DFT results

HSE06 hybrid DFT predicts that a manganese dopant on a hafnium site (Mn_Hf) in hafnon (HfSiO4) (charge -2, spin 5/2, about D2d symmetry, nucleus: Si with 4 O at 1.60 to 1.64 Å, 3.61 Å from the atom with the most spin, mean of 4 alike) (remark: the isotropic part lacks core polarization) has a ²⁹Si principal hyperfine coupling constant (smallest in magnitude) of -1.80 MHz, a ²⁹Si principal hyperfine coupling constant (intermediate in magnitude) of -1.84 MHz and a largest-magnitude principal value of the ²⁹Si hyperfine tensor of -3.03 MHz. HSE06 hybrid DFT predicts that a germanium–aluminum defect pair (Ge_Si–Al_Si) in 4H-SiC (4H polytype, charge 0, spin 1/2, on the hexagonal site of Si and the hexagonal site of Si, about C1 symmetry, nucleus: Si with 4 C at 1.87 to 1.90 Å, 1.87 Å from the atom with the most spin) (remark: probably depends on the cell's size; rough, as it's sensitive to the k-mesh; the isotropic part lacks core polarization) has a ²⁹Si principal hyperfine coupling constant (smallest in magnitude) of 14.2 MHz, a ²⁹Si principal hyperfine coupling constant (intermediate in magnitude) of 22.7 MHz and a largest-magnitude principal value of the ²⁹Si hyperfine tensor of 23.7 MHz. HSE06 hybrid DFT gives a selenium–boron defect pair (Se_Si–B_Si) in diamond cubic Si (charge 0, spin 1/2, about Cs symmetry, nucleus: Si with 3 Si at 2.34 to 2.35 Å and 1 Se at 2.51 Å, 4.02 Å from the atom with the most spin) (remark: probably depends on the cell's size; the isotropic part lacks core polarization) a ²⁹Si principal hyperfine coupling constant (smallest in magnitude) of -8.18 MHz, a ²⁹Si principal hyperfine coupling constant (intermediate in magnitude) of -8.22 MHz and a largest-magnitude principal value of the ²⁹Si hyperfine tensor of -37.9 MHz. HSE06 hybrid DFT gives interstitial rhodium (Rh_i) in β-Si3N4 (space group P6_3/m) (charge +2, spin 1/2, about Ci symmetry, nucleus: Si with 4 N at 1.72 to 1.76 Å, 3.5 Å from the atom with the most spin, mean of 2 alike) (remark: the isotropic part lacks core polarization) a ²⁹Si principal hyperfine coupling constant (smallest in magnitude) of 2.86 MHz, a ²⁹Si principal hyperfine coupling constant (intermediate in magnitude) of 3.60 MHz and a largest-magnitude principal value of the ²⁹Si hyperfine tensor of 4.15 MHz. HSE06 hybrid DFT predicts that a fluorine–boron defect pair (F_i–B_Ge) in zinc-blende SiGe (an ordered alloy, charge -1, spin 1/2, about Cs symmetry, nucleus: Si with 4 Ge at 2.38 to 2.40 Å, 5.54 Å from the atom with the most spin, mean of 2 alike) (remark: this charge is never the stable one; probably depends on the cell's size; the isotropic part lacks core polarization) has a ²⁹Si principal hyperfine coupling constant (smallest in magnitude) of -28.3 MHz, a ²⁹Si principal hyperfine coupling constant (intermediate in magnitude) of -28.5 MHz and a largest-magnitude principal value of the ²⁹Si hyperfine tensor of -34.8 MHz. HSE06 hybrid DFT predicts that a vacancy–sulfur defect pair (V_O–S_O) in low quartz (SiO2) (charge -1, spin 1/2, about C1 symmetry, nucleus: Si with 2 O at 1.66 to 1.69 Å, 1 S at 2.15 Å and 1 Si at 2.37 Å, with the most spin) (remark: a lower, rearranged state exists; the isotropic part lacks core polarization) has a ²⁹Si principal hyperfine coupling constant (smallest in magnitude) of -560 MHz, a ²⁹Si principal hyperfine coupling constant (intermediate in magnitude) of -574 MHz and a largest-magnitude principal value of the ²⁹Si hyperfine tensor of -645 MHz. HSE06 hybrid DFT gives a vacancy–phosphorus defect pair (V_O–P_Si) in zircon (ZrSiO4) (charge 0, spin 1/2, about Cs symmetry, nucleus: Si with 4 O at 1.62 to 1.63 Å, 7.3 Å from the atom with the most spin) (remark: the isotropic part lacks core polarization) a ²⁹Si principal hyperfine coupling constant (smallest in magnitude) of -6.61 MHz, a ²⁹Si principal hyperfine coupling constant (intermediate in magnitude) of -6.63 MHz and a largest-magnitude principal value of the ²⁹Si hyperfine tensor of -7.97 MHz. HSE06 hybrid DFT predicts that Si on La's site next to a vacancy of La in hexagonal La2O3 (space group P-3m1) (charge -1, spin 1/2, about C1 symmetry, nucleus: Si with 4 O at 1.63 to 1.68 Å and 1 La at 3.25 Å, part of the defect, 3.85 Å from the atom with the most spin) (remark: this charge is never the stable one; the isotropic part lacks core polarization) has a ²⁹Si principal hyperfine coupling constant (smallest in magnitude) of -0.26 MHz, a ²⁹Si principal hyperfine coupling constant (intermediate in magnitude) of 0.46 MHz and a largest-magnitude principal value of the ²⁹Si hyperfine tensor of 0.48 MHz. HSE06 hybrid DFT predicts that an yttrium–silicon defect pair (Y_Al–Si_Al) in w-AlN (charge 0, spin 1/2, about C1 symmetry, nucleus: Si with 4 N at 1.76 to 1.87 Å, part of the defect and with the most spin) (remark: the isotropic part lacks core polarization) has a ²⁹Si principal hyperfine coupling constant (smallest in magnitude) of -66.6 MHz, a ²⁹Si principal hyperfine coupling constant (intermediate in magnitude) of -66.7 MHz and a largest-magnitude principal value of the ²⁹Si hyperfine tensor of -124 MHz.